Simulation summary

Q: What does rev-vdW-DF2 give for an ordered monolayer of the phosphonic acid C4H11O3P (R-PO(OH)2 → RPO3H* + ½ H2, R = butyl) on bare Mo(110) (4.09 molecules per nm², 2 per cell)?
A: The n(gauche) for the tail bonds is 0 per cell, the avg. no. of bonds to substrate is 3 per molecule and the average adsorbate–substrate bond length d(O–Mo) is 2.28 angstrom.